| compound | space group | case | theory | remark | cleavage energy [J/m²] |
|---|---|---|---|---|---|
| W3S4Se2 | Cm, No. 8 | 2D sheet, 1 layer | MACE-MPA-0+D3(BJ) (machine-learned potential) | - | 0.53 |
| CuSnO2 | P4mm, No. 99 | 2D sheet, 1 layer | PBE+D3(BJ) | doubtful | 0.39 |